First-principles data

- α-quartz SiO<sub>2</sub> in P3<sub>2</sub>21, substitutional germanium impurity at the silicon site next to a substitutional zirconium impurity at the silicon site (GeSi–ZrSi), charge -1, spin 1/2, about C1 symmetry, nucleus: Ge with 4 O at 1.80 to 1.95 Å, part of the defect and with the most spin: HSE06 (remark: a lower, rearranged state exists; the isotropic part lacks core polarization) ⁷³Ge hyperfine principal value A<sub>1</sub> (ordered by increasing magnitude) -768 MHz, intermediate-magnitude principal value of the ⁷³Ge hyperfine tensor -771 MHz, ⁷³Ge principal hyperfine coupling constant (largest in magnitude) -820 MHz
- Ga-site-doped GaAs (F-43m) with 6.9×10²⁰ Pb atoms per cm³ (3.12% of that sublattice), periodically repeated neutral dopants, lattice constants fixed at the undoped r2SCAN values, no SOC: TASK on r2SCAN geometries (remark: not checked against measurements; one dopant per cell can't show mixed charge states) number of free carriers per dopant atom in the host bands 0.00
- ordered Hf<sub>0.5</sub>Zr<sub>0.5</sub>O<sub>2</sub> in Pc, substitutional tungsten impurity at the hafnium site next to hydrogen in an interstitial position (W<sub>Hf</sub>–H<sub>i</sub>), polar orthorhombic phase, Hf and Zr in alternate (001) planes, charge -1, C1 symmetry, local vibrational mode: the 2nd highest of 3: r2SCAN fraction of the mode's kinetic energy localized on the defect's H atom 0.98
- (2×1) dimer reconstruction of silicon (100) bearing one chemisorbed hydrogen atom on each dimer atom, reaction Si-H* + Ga(NMe2)3 → Si-Ga(NMe2)2* + HNMe2 (ligand exchange on a hydrogen-ended surface), periodic cell with a 1.18 nm² cross section: r2SCAN+rVV10 (remark: its k-points omit Γ, so the gap may be too wide) E<sub>HOMO</sub> (slab, vs. vacuum, before reaction) -5.26 eV, slab ε<sub>LUMO</sub> referenced to the vacuum level (before reaction) -3.56 eV, highest occupied orbital energy E<sub>HOMO</sub> of the reacted slab (vacuum level at zero, any gaseous product desorbed) -4.76 eV
- ZnS in F-43m, N_S at the perfect screw dislocation, Burgers vector 1/2⟨110⟩, line along ⟨110⟩, core structure: shuffle set, in the middle of a six-membered ring, one defect per 15.2 Å of line: r2SCAN (remark: this method missed its lab check in Si) defect–dislocation interaction energy at defect charge q = -1, with attraction counted as positive 0.25 eV, defect–dislocation interaction energy at defect charge q = 0, with attraction counted as positive 0.33 eV
- (-111)-oriented monoclinic HfO<sub>2</sub> after surface hydroxylation (2.3 × 10¹⁴ terminal and 2.3 × 10¹⁴ bridging OH groups/cm²), surface Hf atom (bonded to 6 O, and to Cl of the adsorbate; 1.9 Å below the adsorbate-free surface's top heavy atom; one of 2 alike) beside the adsorbed product of the step O-MoCl4* + H2O → O-MoCl3(OH)* + HCl (earlier: MoCl5 binds at O-H and loses Cl as HCl), 0.76 nm⁻² coverage: r2SCAN+rVV10 (remark: the product may have lower forms) shortest Hf–O bond length 2.00 angstrom, largest bonded Hf–O distance 2.30 angstrom, hafnium–chlorine bond distance to the adsorbate 2.89 angstrom
- H<sub>2</sub> dissociation (H<sub>2</sub>* → 2 H*) on Mo(321) with 1.8 preadsorbed C<sub>6</sub>H<sub>6</sub> per nm², simulation cell of 1.67 nm² in the surface plane: RPBE//rev-vdW-DF2 (remark: it may split as it lands) forward activation barrier from the adsorbed reactant 0.03 eV
- gaseous SbH2(NHtBu), name: (tert-butylamido)dihydridoantimony: PBE0-D3(BJ)//ωB97X-D3(BJ) (remark: not checked against measurements) first vertical ionization energy 8.32 eV
- the reactant complex of the gas-phase ligand exchange InF3 + SiH(CH3)3 → InHF2 + SiF(CH3)3, singlet: r2SCAN-D4//ωB97X-D3(BJ) (remark: not checked against measurements) ΔH(298 K) relative to separated reactants -72.9 kJ mol⁻¹
- bixbyite In<sub>2</sub>O<sub>3</sub>, substitutional tin impurity at the indium site next to a substitutional zinc impurity at the indium site (SnIn–ZnIn), charge +1, spin 1/2, on the In site with 6 O at a mean 2.19 Å and the In site with 6 O at a mean 2.19 Å, about C1 symmetry, nucleus: Sn with 6 O at 2.06 to 2.14 Å, part of the defect, 5.67 Å from the atom with the most spin: DD-PBE0 on HSE06 geometries (remark: a lower, rearranged state exists) site spin magnetisation (Voronoi-cell integration) 0.000 electrons
- β-Ga2O3 in C2/m, Fe on Ga's site next to S on O's site, in its lowest form at each charge: HSE06 (remark: the supercell may bias an open shell's anisotropy; not checked against measurements) (+2/0) charge transition level above the VBM at -1.5% hydrostatic volume change 1.607 eV, (+2/0) charge transition level above the VBM at +1.5% hydrostatic volume change 1.604 eV, thermodynamic transition level ε(+2/0) relative to the valence band maximum under -2% biaxial strain in the (001) plane 1.606 eV, thermodynamic transition level ε(+2/0) relative to the valence band maximum under +2% biaxial strain in the (001) plane 1.507 eV, Fermi level above E<sub>V</sub> at which the stable charge state changes between +2 and 0, at -1% strain under uniaxial stress along [100] 1.621 eV, Fermi level above E<sub>V</sub> at which the stable charge state changes between +2 and 0, at +1% strain under uniaxial stress along [100] 1.583 eV
- N<sub>2</sub> adsorbed on the Ru(0001) surface with 2.5 preadsorbed acetylacetonate ligands per nm², 1.59 nm² cell, acac: acetylacetonate: rev-vdW-DF2 (remark: this method missed its lab check on clean surfaces) adsorption energy, with more negative values meaning stronger binding -0.73 eV